Calculated properties

1. La3Rh2NiSn3 [P-62m]: PBEsol V/N 21.9 A^3/atom
2. TaGe2 [P3112], neutral Ta vacancy, 27-atom cell, Ge-rich: PBEsol ΔE_f 1.38 eV
3. ScVO3(11-20) slab [R-3], d_slab = 10.3 Å: HISS largest atomic spin magnetic moment 2.093 μB
4. Bi2Se2Te, S substituting for Se (3-fold site) in a sheet, 12.5% S: r2SCAN (remark: doubtful) ionization energy 5.66 eV
5. Y3Rh2PdIn3(10-10) slab [P-62m], d_slab = 12.9 Å: rev-vdW-DF2 work function 3.63 eV
6. ordered K0.5Na0.5SnCl3 [R3], neutral tin vacancy (V(Sn)) (3-fold site), simulation box of 30 atoms: HSE06 theoretical max. energy gap near E_F 2.922 eV, theoretical HOMO-LUMO energy gap ΔE_HL 2.922 eV
7. Ta3Si [I-4], (110) surface, 14.4 Å film: HSE06 (remark: doubtful: it includes the strain energy of another functional's geometry) surface energy σ 2.62 J/m2
8. K2AgSb [Cmcm], cadmium replacing silver (Cd(Ag)), 1/8 substitution: r2SCAN (remark: doubtful) total magnetization of the cell 0.499 μB, largest atomic spin magnetic moment 0.041 μB
9. MgAg2TeSe4(110) slab [Imma], d_slab = 13.9 Å: v2-sregTM electronic DOS in a window of about ±0.2 eV centered on the Fermi energy 0.378 states/eV per atom
10. Mg3IrCu2 [P-3m1]: mBEEF electronic DOS in a window of about ±0.4 eV centered on the Fermi energy 0.306 states/eV per atom
11. USbTe [P4/nmm], neutral H interstitial, 24-atom cell, from the pure elements: PBEsol ΔE_f 0.33 eV
12. Co2NiPd2Pt5Cu6 [P1]: PET-OMat-S (machine-learned potential) bulk modulus K 177 GPa